Calculations on tetragonal Zr<sub>3</sub>SiO<sub>8</sub> (I-42m) with MS0 yield an E<sub>f</sub> of -3.48 eV per atom.
Calculations on orthorhombic ordered GaAs<sub>0.8</sub>P<sub>0.2</sub> (Imm2) with DFT-PBEsol yield an E<sub>f</sub> of -0.33 eV per atom.
With DFT (LDA), we obtain for AgCd2GaSe4 (I-4) (remark: doubtful: it includes the strain energy of another functional's geometry) an E<sub>f</sub> of -0.44 eV per atom.
Calculations on tetragonal Cs<sub>3</sub>AuCl<sub>2</sub> (I4/mmm) with DFT (r2SCAN) yield an E<sub>f</sub> of -1.59 eV per atom.
With r2SCAN+SOC, we obtain for hexagonal NbMoRuC (P-6m2) an E<sub>f</sub> of -0.20 eV per atom.
Calculations on rhombohedral CaMgSe<sub>2</sub> (R-3m) with DFT-PBEsol yield an E<sub>f</sub> of -1.64 eV per atom.
With DFT (r2SCAN), we obtain for LuAlSn (P-6m2) an E<sub>f</sub> of -0.33 eV per atom.
With DFT (LDA), we obtain for In3AlTe6 (Cm) an E<sub>f</sub> of -0.27 eV per atom.
Calculations on tetragonal ordered Mg<sub>0.5</sub>Zn<sub>0.5</sub>S (I-42d) with DFT-PBEsol yield an E<sub>f</sub> of -1.12 eV per atom.
With DFT (r2SCAN), we obtain for cubic MgTiZn<sub>2</sub> (Fm-3m) an E<sub>f</sub> of -0.12 eV per atom.
Calculations on tetragonal Sc<sub>2</sub>TiZn (P4/mmm) with r2SCAN+rVV10 yield an E<sub>f</sub> of -0.14 eV per atom.
Calculations on triclinic H<sub>2</sub>AlI<sub>5</sub> (P1) with SG4 (remark: doubtful: it includes the strain energy of another functional's geometry) yield an E<sub>f</sub> of -0.40 eV per atom.
With DFT (LDA), we obtain for La3ScO6 (R-3) (remark: doubtful: it includes the strain energy of another functional's geometry) an E<sub>f</sub> of -3.74 eV per atom.
With hybrid DFT (HSE06), we obtain for hexagonal LaAgCuIn<sub>3</sub> (P-6m2) (remark: doubtful: it includes the strain energy of another functional's geometry) an E<sub>f</sub> of -0.35 eV per atom.
Calculations on Hf4Si3GeS4 (I-42m) with rVV10 yield an E<sub>f</sub> of -1.13 eV per atom.
Calculations on YNi3Al2 (Cmmm) with PET-OMat-S (machine-learned potential) yield an E<sub>f</sub> of -0.60 eV per atom.